{"compound": "WSe2", "system": "2D slab, biaxially strained in plane by +1%", "method": "HSE06@PBE", "computed minimum vertical band gap [eV]": 1.913}
{"compound": "β-Ge3N4", "method": "HSE06@PBE", "computed minimum vertical band gap [eV]": 3.264}